DFT results

formula  system  functional  remark  initial-state Zn 1s core-level binding energy shift relative to the Zn average in the defect-free film [eV]  Zn 1s binding energy shift in the initial-state approximation, relative to the same atom without the defect [eV]
amorphous Ga-Zn-O with Ga:Zn = 1:2  Zn atom (bonded to 4 O; 3.13 Å from the defect) at an O vacancy holding two H (charge +2; as one H on metal and a hydroxyl; the missing O was bonded to 1 Ga and 3 Zn; nearest metals Zn at 1.7 Å, Zn at 2.0 Å, Zn at 2.9 Å, Ga at 3.0 Å and Zn at 3.1 Å)  DFT (r2SCAN)  not checked against measurements; a learned potential made the glass; includes a lasting rearrangement of the glass; without the cell's charged background, about 0.2 eV higher per unit of positive charge; with the core hole its sign may differ  0.49  0.15